LAK on r²SCAN geometries predicts that an O atom (bonded to 3 Ga; 2.54 Å from the defect) at an O vacancy (charge +2; the missing O was bonded to 3 Ga; nearest metals Ga at 1.7 Å, Ga at 2.0 Å, Ga at 2.0 Å, Ga at 3.0 Å and Ga at 3.5 Å) in Ga2O3 in the amorphous state (remark: such values missed their lab check; a learned potential made the glass; includes a lasting rearrangement of the glass) has a ¹⁷O NMR quadrupolar coupling parameter C_Q of 5.88 MHz. r²SCAN with semicore states predicts that an O atom (bonded to 1 In, 1 Ga and 2 Zn at 1.86 to 2.31 Å) in amorphous 1:1:2 indium-gallium-zinc oxide (sample 5, generated by quenching, no defect introduced) (remark: such values missed their lab check; a learned potential made the glass) has a ¹⁷O NMR quadrupolar coupling parameter C_Q of 3.25 MHz. r²SCAN predicts that an O atom (bonded to 2 In and 1 Ga; 3.47 Å from the defect) at an O vacancy holding one H (charge -1; as H on metal; the missing O was bonded to 3 In; nearest metals In at 1.6 Å, In at 1.9 Å, In at 2.1 Å, Zn at 3.0 Å and Zn at 3.3 Å) in amorphous InGaZnO4 of low density (4.75 g/cm³) (remark: such values missed their lab check; a learned potential made the glass; it may ionize in a larger cell; metals trap two of the electrons, and in HSE06 such forms are almost never as stable as charge +1) has a ¹⁷O NMR quadrupolar coupling parameter C_Q of 5.19 MHz and a ηQ of 0.07. r²SCAN gives an O atom (bonded to 1 Ga and 2 Zn; to 1 In, 1 Ga and 2 Zn without the defect; 3.62 Å from the defect) at an O vacancy holding one H (charge +1; as H on metal; the missing O was bonded to 2 In and 1 Ga; nearest metals In at 2.1 Å, In at 2.4 Å, Zn at 2.6 Å, Ga at 2.7 Å and Zn at 3.1 Å) in amorphous 2:1:1 indium-gallium-zinc oxide (remark: such values missed their lab check; a learned potential made the glass) a ¹⁷O NMR quadrupolar coupling parameter C_Q of -3.86 MHz and a ηQ of 0.36. LAK on r²SCAN geometries gives an O atom (bonded to 1 In, 2 Ga and 1 Zn; to 1 In and 2 Ga without the defect; 3.47 Å from the defect) at interstitial H (charge +1; as a hydroxyl; nearest metals Ga at 2.4 Å, In at 2.5 Å, Ga at 2.5 Å, Zn at 2.6 Å and Ga at 2.9 Å) in amorphous 2:2:1 indium-gallium-zinc oxide (remark: such values missed their lab check; a learned potential made the glass) a ¹⁷O NMR quadrupolar coupling parameter C_Q of -3.70 MHz. LAK on r²SCAN geometries gives an O atom (bonded to 2 In and 1 Ga; 3.47 Å from the defect) at interstitial H (charge -1; as H on metal; nearest metals In at 1.8 Å, In at 2.0 Å, Ga at 2.8 Å, In at 3.0 Å and Ga at 3.7 Å) in non-crystalline In-Ga oxide of metal composition In:Ga = 3:1 (remark: such values missed their lab check; a learned potential made the glass; usually not the lowest form at this charge) a ¹⁷O NMR quadrupolar coupling parameter C_Q of 5.16 MHz. LAK on r²SCAN geometries predicts that an O atom (bonded to 1 In and 2 Ga; 3.22 Å from the defect) at an O vacancy holding two H (charge +2; as one H on metal and a hydroxyl; the missing O was bonded to 1 In and 2 Ga; nearest metals In at 2.0 Å, Ga at 2.2 Å, Ga at 2.2 Å, Ga at 3.2 Å and In at 3.3 Å) in non-crystalline In-Ga oxide of metal composition In:Ga = 1:1 (remark: such values missed their lab check; a learned potential made the glass; the structure isn't a minimum in HSE06) has a ¹⁷O NMR quadrupolar coupling parameter C_Q of 5.06 MHz. HSE06 on r²SCAN geometries predicts that an O atom (bonded to 2 In and 2 Ga; 3.22 Å from the defect) at an O vacancy (charge 0; the missing O was bonded to 2 In and 1 Ga; nearest metals Ga at 1.4 Å, In at 1.8 Å, In at 2.3 Å, Zn at 2.7 Å and Zn at 3.4 Å) in amorphous 4:2:3 indium-gallium-zinc oxide (remark: such values missed their lab check; a learned potential made the glass) has a ¹⁷O NMR quadrupolar coupling parameter C_Q of 4.40 MHz.